First-principles data

Compound; Symmetry; Case; Theory; Result
BaLi4Sb2; R-3m, #166; -; HSE06; minimum optical phonon frequency ω_min at the Γ point (imaginary modes negative) 61.71 cm^-1
chalcopyrite MgSiAs2; I-42d; -; GGA-PBEsol; "minimum optical phonon frequency ω_min at the Γ point (imaginary modes negative) 71.12 cm^-1; average lattice thermal conductivity at 300 K 11.61 W/mK; κ_lat ⊥ c at 300 K 11.83 W/mK; c-axis phonon thermal conductivity κ_ph at T = 300 K 11.18 W/mK; Tr(κ_L)/3 at 300 K with zero isotopic mass variance 11.73 W/mK"
H6OsTh; R-3m, #166; at 6 GPa; r²SCAN; "minimum optical phonon frequency ω_min at the Γ point (imaginary modes negative) 79.06 cm^-1; mean electronic dielectric constant ε_∞ 8.421; mean long-wavelength refractive index 2.902; n_e − n_o 0.057"
Al3In4P2Sb5; R3m, #160; on the lattice of In4Al3As2Sb5; GGA-PBEsol; minimum optical phonon frequency ω_min at the Γ point (imaginary modes negative) 23.47 cm^-1
AlBi2Ga; R3m, #160; -; SevenNet-l3i5 (machine-learned potential); minimum optical phonon frequency ω_min at the Γ point (imaginary modes negative) 30.76 cm^-1
Mg4NiRh; I422, #97; -; HSE06; minimum optical phonon frequency ω_min at the Γ point (imaginary modes negative) 89.20 cm^-1
CaMoO8SrW; I-4, #82; -; PET-OMat-S (machine-learned potential); minimum optical phonon frequency ω_min at the Γ point (imaginary modes negative) 77.75 cm^-1
chalcopyrite As2CdGe; -; +3% uniaxial strain along [110]; MACE-MPA-0+D3(BJ) (machine-learned potential); minimum optical phonon frequency ω_min at the Γ point (imaginary modes negative) 32.66 cm^-1
LuPd4In; F-43m; -; r²SCAN; minimum optical phonon frequency ω_min at the Γ point (imaginary modes negative) -64.77 cm^-1
Ge2Hf; Cmcm, #63; +0.75% biaxial strain in the (001) plane; GGA-PBEsol; minimum optical phonon frequency ω_min at the Γ point (imaginary modes negative) 77.31 cm^-1
CaMnRhSi2; I-4m2, #119; -; GGA-PBEsol; minimum optical phonon frequency ω_min at the Γ point (imaginary modes negative) 175.9 cm^-1
RhPd5; P4/mmm; -3% biaxial strain in the (100) plane; GGA-PBEsol; minimum optical phonon frequency ω_min at the Γ point (imaginary modes negative) 80.54 cm^-1
infinite-layer CaFeO2; P4/mmm, #123; -; GGA-PBEsol; minimum optical phonon frequency ω_min at the Γ point (imaginary modes negative) 207.7 cm^-1
HfMo4Zr; F-43m, #216; on the lattice of HfZrCo4; MACE-MPA-0 (machine-learned potential); minimum optical phonon frequency ω_min at the Γ point (imaginary modes negative) 126.7 cm^-1
Al2SSeTe; Cm; -; PET-OMat-S+D3(BJ) (machine-learned potential); "minimum optical phonon frequency ω_min at the Γ point (imaginary modes negative) 47.36 cm^-1; average lattice thermal conductivity at 300 K 6.508 W/mK; Tr(κ_L)/3 at 300 K with zero isotopic mass variance 6.749 W/mK"
SrPd2Al3; P6/mmm; on the lattice of SrCu2Al3; GGA-PBEsol; minimum optical phonon frequency ω_min at the Γ point (imaginary modes negative) 107.6 cm^-1